- thortveitite-type Sc2Ge2O7: M11 computed minimum vertical band gap 11.99 eV
- MgGa2PbN4 (#121): r²SCAN computed minimum vertical band gap 0.881 eV
- MoBr3 (#12): r2SCAN+rVV10 highest phonon frequency at q = 0 for the cell used in the calculation 262.1 cm-1, maximum site-projected spin moment 2.308 μB
- Sr2Hf3S8 (#12): PET-MAD-S 1.6 (machine-learned potential) mean atomic volume 25.5 A^3/atom
- Y5Si2O12 (#12): GGA-PBEsol formation energy from the elements -3.31 eV per atom
- MgNi (#123): SCAN mean atomic volume 13.4 A^3/atom
- K2HfWO6 (Fm-3m): HSE06 (remark: doubtful) average electron effective mass 0.48 m0
- CdBr3 (C2): r²SCAN (remark: doubtful: it relaxed to a cell whose proportions differ from the given one's by over 8%) formation energy from the elements -0.88 eV per atom
- CsCl-type CoSi (#221): PBEsol+DMFT maximum long-time d-shell magnetic moment in the paramagnetic phase 0.263 μB, maximum equal-time d-shell moment 1.314 μB, ratio of the quasiparticle effective mass to the band mass 1.445
- CoPtGeSi (Pmc21): r²SCAN electrical resistivity at 300 K 25.6 micro-ohm cm
- KCu3O2 (#164): PBE0-1/3 computed minimum vertical band gap 4.208 eV
- ScCuSe2 (#62): PET-OMat-S (machine-learned potential) G_H 30.82 GPa, polycrystalline Young's modulus (Hill) 79.03 GPa, ν_VRH 0.282, longitudinal acoustic velocity (polycrystalline average) 4.393 km/s, speed of sound (shear waves, polycrystal) 2.420 km/s, elastic-constant Debye temperature T_D 290.9 K
- V4SiC2S (#187): PET-OMat-S (machine-learned potential) mean atomic volume 11.3 A^3/atom
- SnMoS2Se2 (P-6m2): Hartree-Fock (remark: doubtful: the run may have ended in a false, metastable or unconverged electronic or spin state) computed band gap 2.35 eV
- MgNbSb (P4/nmm): MS-B86bl computed band gap 0.00 eV
- Pd2Cd5Au (#65): vdW-DF3-opt1 DOS within ~0.2 eV of E_F 0.331 states/eV per atom
- W2V3 (Fmmm): MACE-MPA-0 (machine-learned potential) (remark: without LO-TO splitting) highest-frequency Γ mode without LO–TO splitting 268 cm-1
- Ti3C (Immm): r²SCAN (remark: without LO-TO splitting) highest-frequency Γ mode without LO–TO splitting 678 cm-1
- CuIn3N2S2 (#115): rev-vdW-DF2 frequency of the lowest Γ-point optical mode (negative values denote imaginary frequencies) 58.58 cm-1
- zircon-type YVO4: HSEsol computed minimum vertical band gap 4.376 eV; vs experimental value: band gap = 3.8 eV
- AgInSe2 (#166), biaxial ε_∥ = -1.5%, (11-20) plane: GGA-PBEsol frequency of the lowest Γ-point optical mode (negative values denote imaginary frequencies) 55.10 cm-1
- Cu5In (#155): r²SCAN formation energy from the elements 0.03 eV per atom
- Mo3AlGa2Sb3 (Fmm2), -2.4% biaxial strain in the (100) plane: r2SCAN+SOC mean atomic volume 16.5 A^3/atom
- ScZr3O (Pm-3m): MACE-MPA-0 (machine-learned potential) frequency of the lowest Γ-point optical mode (negative values denote imaginary frequencies) 82.35 cm-1
- BaAg2VS4 (#23): HSE12 maximum site-projected spin moment 1.003 μB
- open-framework Si (Si24) (#63), biaxial ε_∥ = +0.5%, (010) plane: LDA frequency of the lowest Γ-point optical mode (negative values denote imaginary frequencies) 55.75 cm-1
- YSH (P63/mmc), +1% biaxial strain in the (11-20) plane: HSE06 lattice constant a 3.776 angstrom, lattice parameter c 7.464 angstrom, density 4.427 g/cm³, average nearest-neighbor distance 2.396 angstrom, d_min(Y–first shell) 2.166 angstrom, longest Y bond length in the first coordination shell 2.184 angstrom
- Sc3InN4 (I4/mmm), at 4.5 GPa: evGW@r2SCAN computed minimum vertical band gap 2.041 eV
- CrSi (#198): vdW-DF3-opt2 computed band gap 0.00 eV; vs experimental value: band gap = 0 eV (metallic, no gap)
- Na4Cl3Br (#221): r2SCAN-L mean atomic volume 22.3 A^3/atom
- IrSnTe4 (#12): GGA-PBEsol computed band gap 0.00 eV
- Ni5Pb (#155): AM05 formation energy from the elements 0.14 eV per atom